Calculated properties

rutile SnO2 (P42/mnm), -1% biaxial strain in the (001) plane
functional: r2SCAN meta-GGA
total energy per atom referenced to zero strain: 2.779 meV atom⁻¹
average in-plane normal stress (+ tensile, − compressive): -3.399 GPa

germanium carbide (R3̄m), (0001) biaxial strain, ε = -1.2%
functional: PBE+D3(BJ)
total energy per atom referenced to zero strain: 5.101 meV atom⁻¹
average in-plane normal stress (+ tensile, − compressive): -5.500 GPa

rock-salt lithium chloride (Fm3̄m), (001) biaxial strain, ε = +2.4%
functional: PET-OMat-S (machine-learned potential)
total energy per atom referenced to zero strain: 2.958 meV atom⁻¹
average in-plane normal stress (+ tensile, − compressive): 1.087 GPa

carbon (R3̄m), (0001) biaxial strain, ε = -4.5%
functional: rev-vdW-DF2
total energy per atom referenced to zero strain: 157.3 meV atom⁻¹
average in-plane normal stress (+ tensile, − compressive): -69.48 GPa

zinc-blende ZnO, +2% biaxial strain in (001), no Poisson relaxation
functional: Tersoff (force field)
total energy per atom referenced to zero strain: 8.813 meV atom⁻¹
average in-plane normal stress (+ tensile, − compressive): 5.714 GPa

alpha-titanium, (0001) biaxial strain, ε = -0.8%
functional: SevenNet-l3i5 (machine-learned potential)
total energy per atom referenced to zero strain: 0.581 meV atom⁻¹
average in-plane normal stress (+ tensile, − compressive): -0.661 GPa

NaTaN2 (R-3m), -2.4% biaxial strain in the (11-20) plane
functional: PET-OMAD-S (machine-learned potential)
total energy per atom referenced to zero strain: 13.95 meV atom⁻¹
average in-plane normal stress (+ tensile, − compressive): -8.137 GPa

rock-salt magnesium monoxide, +2.25% shear, axes [001] and [110]
functional: r2SCAN+rVV10
total energy per atom referenced to zero strain: 2.305 meV atom⁻¹
shear stress τ: 3.580 GPa

Al2 As2 In1 N1 (I4̄m2), (001) biaxial strain, ε = +1%
functional: PET-OMat-S (machine-learned potential)
total energy per atom referenced to zero strain: 1.251 meV atom⁻¹
average in-plane normal stress (+ tensile, − compressive): 1.014 GPa

cubic antiperovskite Ca₃NSb, uniaxial strain ε = +1.2% along [001]
functional: MACE-MPA-0 (machine-learned potential)
total energy per atom referenced to zero strain: 0.980 meV atom⁻¹
uniaxial stress (tension positive): 1.123 GPa

D022 tantalum trialuminide (I4/mmm), (110) biaxial strain, ε = -2.4%
functional: EAM (force field)
total energy per atom referenced to zero strain: 13.08 meV atom⁻¹
average in-plane normal stress (+ tensile, − compressive): -5.301 GPa

palladium (Fm3̄m), -3% biaxial strain in (001), no Poisson relaxation
functional: PET-OMat-S (machine-learned potential)
total energy per atom referenced to zero strain: 31.07 meV atom⁻¹
average in-plane normal stress (+ tensile, − compressive): -11.83 GPa